First-principles data

Task: estimate the PBEsol result for the HfN/(AlN)_13/GaN stack with ε = −2.4% and In at channel plane 2 (remark: planes in order from the GaN).
Answer: average barrier height 1.59 eV, smallest buckling amplitude among the nitride planes 0.59 angstrom, depth of the two-dimensional electron system (2DES) 3.53 angstrom and sub-band splitting 1.11 eV

Q: What does PBE give for Zr on nitride planes Al·Al·Al·Al·Al·Al·Al·Al·Al·Al·Al·Al·Al·Al on GaN at −2.4% strain, In in channel plane 2 (remark: planes in order from the GaN)?
A: The average barrier height is 1.70 eV, the smallest buckling amplitude among the nitride planes is 0.60 angstrom, the depth of the two-dimensional electron system (2DES) is 3.73 angstrom and the sub-band splitting is 1.10 eV.